According to HSE06, Se on Si's site near the interface of SiO2 on Si(001) (3.7 Å into the Si from interface 1) (remark: one site in one model; this method missed its lab check) has a (+2/+1) charge transition level above the Si VBM of 0.34 eV and a (+1/0) charge transition level above the Si VBM of 0.94 eV.

At the HISS level, oxygen vacancy (V_O) in the vicinity of the HfSiO4/Si(001) interface (depth 0.7 Å in the amorphous HfSiO4 from interface 2, the bottom (001) face of Si against HfSiO4, site with 2 Hf + 1 Si neighbours) (remark: one site in one model; a metastable level in HSE06; not converged with the cell's size; a lower structure may be missing; the same calculation in HSE06 missed its lab check) shows a (+2/+1) charge transition level above the Si VBM of 0.22 eV.

According to HSE06, a Si dangling bond (backed by three Si, a model of the Pb1 centre) with Sb in place of the Si near the interface of Si4O5N2 on (001) silicon (in the silicon, 1.1 Å away from interface 2) (remark: one site in one model; a metastable level; this method missed its lab check) has a (+2/+1) charge transition level above the Si VBM of 0.15 eV.

At the TASK level, a Si vacancy with added 2 H near the interface of Si2N2O on Si(001) (in the silicon, 3.5 Å away from interface 1) (remark: one site in one model; includes a wider rearrangement of the stack; an unsure charge correction; a broken-symmetry spin state; the same calculation in HSE06 missed its lab check) shows a (+1/0) charge transition level above the Si VBM of 0.67 eV.

At the TASK level, interstitial H near the interface of Al2O3 on Si(001) (0.5 Å into the amorphous Al2O3 from interface 1, the upper (001) face of Si against Al2O3, bonded to 1 O at charge +1, bonded to 1 Al at charge -1) (remark: one site in one model; its depth differs with its charge; the same calculation in HSE06 missed its lab check) shows a (+1/-1) charge transition level above the Si VBM of 0.75 eV.

At the r2SCAN level, a near-interface P–H complex (P on the Si site) in HfO2/Si(001) (0.4 Å deep in Si, interface 1, top HfO2/Si(001) interface) (remark: one site in one model; the passivant doesn't stay bonded at the defect; includes a wider rearrangement of the stack; the same calculation in HSE06 missed its lab check) shows a (+2/0) charge transition level above the Si VBM of 0.03 eV.